DFT results

## PtNi5Al6 (Pmmm)
MS-B86bl results
density of states within about 0.4 eV of the Fermi energy: 0.420 states/eV per atom

## Hf4PdCu (P4/mmm), neutral Pd vacancy, 54-atom cell, from the pure elements
GGA-PBEsol results
ΔEf: 2.3 eV

## Sc3RhPt3 (R-3), Fe_{Rh} (14-fold site), 1/4 substitution
HSE12s results
density of states within about 0.4 eV of the Fermi energy: 0.448 states/eV per atom
spin polarization near EF: -1.15 %
total magnetization of the cell: 3.812 μB
maximum atom-resolved spin moment: 3.768 μB

## NaAg4Cl5 (I4/mmm), (100) surface, t_film = 3.9 Å
mTASK results
electron affinity: 2.2 eV

## AgCuS6 (C2/m)
rVV10 results
lowest q = 0 optical phonon frequency ν_opt (minus sign if imaginary): 30.45 cm^-1

## CrMo2WPt4Pd4 (Pmm2)
r²SCAN results
remark: doubtful: it includes the strain energy of another functional's geometry
energy relative to the composition-weighted average of MoWPt2Pd2 and CrMoPt2Pd2 in their Pmm2 forms: -51.35 meV/atom

## WSi4C5 (R3m), Nb_{W}, 1/4 substitution
GGA-PBEsol results
energy of substitution: -0.7 eV

## InNbO4 (indium niobate) (P2/c)
DFT-LDA results
theoretical largest energy gap near the Fermi level: 3.126 eV
theoretical highest occupied to lowest unoccupied eigenvalue gap: 3.126 eV

## MgGa2SiAs4 (I-42m)
HSE results
theoretical direct band gap: 1.579 eV

## BaNi2Si (P63/mmc), (11-20) surface, t_film = 10.0 Å
GGA-PBEsol results
remark: doubtful
density of states within about 0.2 eV of the Fermi energy: 0.755 states/eV per atom

## Al3P2Sb (Imm2)
HSE results
theoretical bandgap: 1.3 eV

## NiAs-type magnesium telluride, Ge_{Te}, dopant: Ge, 6.25%
r²SCAN results
a-axis lattice constant: 4.173 Å
cell length c: 6.927 Å
average distance from the dopant site to its 6 nearest neighbors: 2.887 Å
relative change in volume per atom: -0.798 %